Computed values

Zr5Sn4 [P63/mcm] by r2SCAN → formation energy from the elements -0.66 eV/atom
TiTaRuCo₃ [R3m] by mBEEF (remark: doubtful: it includes the strain energy of another functional's geometry) → formation energy from the elements -0.17 eV/atom
Rb₂Pt₄SeS₅ [Cm] by PET-OMat-S (machine-learned potential) → formation energy from the elements -0.69 eV/atom
Cd₃LaZr₂ [P4/mmm] by BEEF-vdW → formation energy from the elements -0.11 eV/atom
Mn₇Fe₂O₆ [C2/m] by r2SCAN → formation energy from the elements -1.27 eV/atom
Ag2HgGeSe2Te2 [P1] by PBEsol → formation energy from the elements -0.07 eV/atom
La₂Ru₃CoZn₄ [P4̄m2] by r2SCAN → formation energy from the elements -0.04 eV/atom
Hf2TiMoN2 [Amm2] by HSE06 → formation energy from the elements -1.09 eV/atom
LuScO₃ [R3c] by HSE06 → formation energy from the elements -3.69 eV/atom
BaMgAg₂Al [F222], F222 configuration by N12 (remark: doubtful: it includes the strain energy of another functional's geometry) → formation energy from the elements -0.11 eV/atom
Au₃Ag₄Pd₂In₃ [P3m1] by r2SCAN → formation energy from the elements -0.07 eV/atom
NaAg₂PCl₆ [R3] by rev-vdW-DF2 → formation energy from the elements -0.83 eV/atom
Sn₂Sb₂O₇ [C2/m] by LAK (remark: doubtful: it includes the strain energy of another functional's geometry) → formation energy from the elements -1.43 eV/atom
ZrTiS₂ [Pmma] by RPA@r2SCAN → formation energy from the elements -1.70 eV/atom
Pb₄ZnS₄Se [R3m] by PBEsol → formation energy from the elements -0.50 eV/atom
VPt₄S₆Se₄ [P3m1] by OFR2 (remark: doubtful: it includes the strain energy of another functional's geometry) → formation energy from the elements -0.52 eV/atom
CuMoO₄ [P4/nbm] by MS-PBEl (remark: doubtful: it includes the strain energy of another functional's geometry) → formation energy from the elements -1.14 eV/atom; vs experiment: CuMoO4 (P-1): formation enthalpy = -226.6 kcal/mol
GaAl₂Te₃ [C2/m] by SevenNet-0+D3(BJ) (machine-learned potential) → formation energy from the elements -0.31 eV/atom
Ca₂LaYGa₄Si₄ [C2/m] by HSE06 → formation energy from the elements -0.58 eV/atom
MnCu₂Ga [P4/mmm] by PET-OMat-S (machine-learned potential) → formation energy from the elements -0.05 eV/atom
Mg₆Cd₂Zn₄Te₃Se₉ [Pm] by LDA (remark: doubtful: it includes the strain energy of another functional's geometry) → formation energy from the elements -0.77 eV/atom
FeSeO [P21/c] by PBEsol → formation energy from the elements -0.64 eV/atom
TiBiO3 [Pm-3m] by HSE06 (remark: doubtful: it includes the strain energy of another functional's geometry) → formation energy from the elements -1.92 eV/atom
TaMnC [P6̄2m] by PET-OMat-S (machine-learned potential) → formation energy from the elements -0.33 eV/atom